| compound | space group | functional | G [GPa] | modulus of elasticity in tension [GPa] | experiment |
|---|---|---|---|---|---|
| Ti5N6 | C2/m | r2SCAN | 185 | 446 | - |
| phosphorus pentoxide (P$_2$O$_5$) | C2/c | r2SCAN | 55 | 132 | P2O5 (amorphous): shear modulus = 12.1 GPa, Young's modulus = 31.3 GPa (293 K) |
| Ge$_2$N$_2$Te | Cmc2$_1$ | r2SCAN | 42 | 105 | - |
| PbPoSe$_3$ | R3m | r²SCAN+rVV10 | 17 | 43 | - |
| KNa$_2$CaFe$_2$(PO$_4$)$_3$ | C2/c | r²SCAN+U | 38 | 101 | - |
| Pr$_3$Ge$_2$Br | P$\bar{3}$m1 | r²SCAN+rVV10 | 28 | 70 | - |
| CsKAl$_2$O$_4$ | Pbca | r²SCAN+rVV10 | 43 | 109 | - |
| Ag3GaAl5 | P3m1 | r2SCAN | 30 | 82 | - |
| Mg$_2$CdO$_3$ | P$\bar{3}$m1 | r2SCAN | 90 | 227 | - |
| β-indium monoselenide | - | r²SCAN+rVV10 | 15 | 38 | - |
| MnFe$_3$Ga | P2$_1$/m | r2SCAN | 57 | 149 | - |
| Ca$_2$TiTa$_2$N$_5$ | R3m | r2SCAN | 159 | 387 | - |